{"formula": "V2Al3", "sg": "P4/m", "xc": "PBEsol", "bulk modulus [GPa]": 141}
{"formula": "trigonal VWSe2Te2", "sg": "#156", "xc": "rVV10", "bulk modulus [GPa]": 43}
{"formula": "Ta4Cr3", "sg": "P6/mmm", "xc": "HSE06", "bulk modulus [GPa]": 240}
{"formula": "Li2YScI8", "sg": "C2/m", "xc": "PET-OMat-S+D3(BJ) (machine-learned potential)", "bulk modulus [GPa]": 15}
{"formula": "tetragonal Ta3VMo2", "sg": "#123", "xc": "PBEsol", "bulk modulus [GPa]": 228}
{"formula": "La2AuGe", "sg": "Amm2", "xc": "PBEsol", "bulk modulus [GPa]": 68}
{"formula": "tetragonal SrAgZnGa2", "sg": "#119", "xc": "PET-OMAD-S (machine-learned potential)", "bulk modulus [GPa]": 59}
{"formula": "monoclinic Li2HF", "sg": "#12", "xc": "PBEsol", "bulk modulus [GPa]": 53}